Computed values

CaCu3Ga2 (P6/mmm) by DFT-r2SCAN → interband ε_2 at 3 eV 8.9, interband ε_2 at 5 eV 6.7
Cu3 Sr3 Zn8 (Immm, No. 71) by DFT-r2SCAN → interband ε_2 at 3 eV 7.4, interband ε_2 at 5 eV 3.9
Au1 Ga3 Mg3 (C2/m, No. 12) by DFT-r2SCAN → interband ε_2 at 0.5 eV 100, interband ε_2 at 0.75 eV 53, interband ε_2 at 1 eV 34, interband ε_2 at 1.25 eV 24, interband ε_2 at 1.5 eV 24, interband ε_2 at 2 eV 28
Al1 Ba1 Ge1 (P-6m2, No. 187) by DFT-r2SCAN → interband ε_2 at 0.5 eV 0.03, interband ε_2 at 0.75 eV 2.3, interband ε_2 at 1 eV 15, interband ε_2 at 1.25 eV 8.9, interband ε_2 at 1.5 eV 5.5, interband ε_2 at 2 eV 14
Zr2Ir3Al (P63/mmc) by DFT-r2SCAN → interband ε_2 at 3 eV 18, interband ε_2 at 5 eV 9.2
Al1 B4 Nb3 (Pmmm, No. 47) by DFT-r2SCAN → interband ε_2 at 3 eV 17, interband ε_2 at 5 eV 10
Al1 C2 Se1 Zr4 (P-6m2, No. 187) by DFT-r2SCAN → interband ε_2 at 3 eV 11, interband ε_2 at 5 eV 9.9
La2RuCu (P21/m) by DFT-r2SCAN → interband ε_2 at 0.5 eV 49, interband ε_2 at 0.75 eV 35, interband ε_2 at 1 eV 33, interband ε_2 at 1.25 eV 32, interband ε_2 at 1.5 eV 31, interband ε_2 at 2 eV 28
Rh3AgIn4 (R-3m) by DFT-r2SCAN → interband ε_2 at 3 eV 9.6, interband ε_2 at 5 eV 9.0
Pd1 Sn3 Y1 (Cmmm, No. 65) by DFT-r2SCAN → interband ε_2 at 0.5 eV 28, interband ε_2 at 0.75 eV 27, interband ε_2 at 1 eV 27, interband ε_2 at 1.25 eV 31, interband ε_2 at 1.5 eV 32, interband ε_2 at 2 eV 25
In5 La4 Pd2 (P2/m, No. 10) by DFT-r2SCAN → interband ε_2 at 3 eV 11, interband ε_2 at 5 eV 7.6
Mo1 Nb4 Ta3 (P4/mmm, No. 123) by DFT-r2SCAN → interband ε_2 at 3 eV 18, interband ε_2 at 5 eV 23
C15b Laves phase CaMgNi4 by DFT-r2SCAN → interband ε_2 at 3 eV 8.2, interband ε_2 at 5 eV 6.1
C2 Ga2 Mo1 Ti3 (P3m1, No. 156) by DFT-r2SCAN → interband ε_2 at 3 eV 17, interband ε_2 at 5 eV 14
YCu2GaSi (I4mm) by DFT-r2SCAN → interband ε_2 at 0.5 eV 11, interband ε_2 at 0.75 eV 22, interband ε_2 at 1 eV 24, interband ε_2 at 1.25 eV 16, interband ε_2 at 1.5 eV 14, interband ε_2 at 2 eV 14
As4 Ni6 Sc1 (P-6m2, No. 187) by DFT-r2SCAN → interband ε_2 at 3 eV 13, interband ε_2 at 5 eV 10
Ca3 Ni4 Zn4 (I-43m, No. 217) by DFT-r2SCAN → interband ε_2 at 0.5 eV 87, interband ε_2 at 0.75 eV 41, interband ε_2 at 1 eV 43, interband ε_2 at 1.25 eV 29, interband ε_2 at 1.5 eV 19, interband ε_2 at 2 eV 11
Ge2 Mn1 Zr6 (P-62m, No. 189) by DFT-r2SCAN → interband ε_2 at 0.5 eV 82, interband ε_2 at 0.75 eV 56, interband ε_2 at 1 eV 40, interband ε_2 at 1.25 eV 34, interband ε_2 at 1.5 eV 27, interband ε_2 at 2 eV 19
CuNb2S6 (C2/m) by r2SCAN+rVV10 → interband ε_2 at 3 eV 6.9, interband ε_2 at 5 eV 13
Li2ZnGe (P63/mmc) by DFT-r2SCAN → interband ε_2 at 3 eV 25, interband ε_2 at 5 eV 7.2
TiCu8Zn2 (C2/m) by DFT-r2SCAN → interband ε_2 at 3 eV 12, interband ε_2 at 5 eV 7.2
Rh5 Sn4 Sr2 (Fmmm, No. 69) by DFT-r2SCAN → interband ε_2 at 3 eV 8.0, interband ε_2 at 5 eV 5.9
Al2 Au4 Sc1 Zn1 (R-3m, No. 166) by DFT-r2SCAN → interband ε_2 at 0.5 eV 91, interband ε_2 at 0.75 eV 66, interband ε_2 at 1 eV 48, interband ε_2 at 1.25 eV 28, interband ε_2 at 1.5 eV 20, interband ε_2 at 2 eV 15
Ir3 Rh2 (I4/mmm, No. 139) by DFT-r2SCAN → interband ε_2 at 0.5 eV 124, interband ε_2 at 0.75 eV 72, interband ε_2 at 1 eV 53, interband ε_2 at 1.25 eV 45, interband ε_2 at 1.5 eV 40, interband ε_2 at 2 eV 38
Pd4AgAu5 (P4/mmm) by DFT-r2SCAN → interband ε_2 at 0.5 eV 22, interband ε_2 at 0.75 eV 32, interband ε_2 at 1 eV 39, interband ε_2 at 1.25 eV 34, interband ε_2 at 1.5 eV 23, interband ε_2 at 2 eV 15
Mo2 Pd1 Ta3 (P4/mmm, No. 123) by DFT-r2SCAN → interband ε_2 at 3 eV 18, interband ε_2 at 5 eV 15
YPdGa5 (P4/mmm) by DFT-r2SCAN → interband ε_2 at 0.5 eV 47, interband ε_2 at 0.75 eV 34, interband ε_2 at 1 eV 27, interband ε_2 at 1.25 eV 26, interband ε_2 at 1.5 eV 25, interband ε_2 at 2 eV 28
Ta2Ni3Al (P63/mmc) by DFT-r2SCAN → interband ε_2 at 0.5 eV 72, interband ε_2 at 0.75 eV 60, interband ε_2 at 1 eV 45, interband ε_2 at 1.25 eV 37, interband ε_2 at 1.5 eV 28, interband ε_2 at 2 eV 24
Co1 Ga4 La1 (Pmma, No. 51) by DFT-r2SCAN → interband ε_2 at 0.5 eV 20, interband ε_2 at 0.75 eV 27, interband ε_2 at 1 eV 33, interband ε_2 at 1.25 eV 43, interband ε_2 at 1.5 eV 44, interband ε_2 at 2 eV 31
Ag3 Al1 Ba2 Sn4 (P-4m2, No. 115) by DFT-r2SCAN → interband ε_2 at 3 eV 14, interband ε_2 at 5 eV 5.6
Sn1 Ta14 W1 (Cmmm, No. 65) by DFT-r2SCAN → interband ε_2 at 0.5 eV 101, interband ε_2 at 0.75 eV 55, interband ε_2 at 1 eV 39, interband ε_2 at 1.25 eV 28, interband ε_2 at 1.5 eV 23, interband ε_2 at 2 eV 17
Ni2 Si2 Sr1 (Fddd, No. 70) by DFT-r2SCAN → interband ε_2 at 3 eV 6.4, interband ε_2 at 5 eV 7.8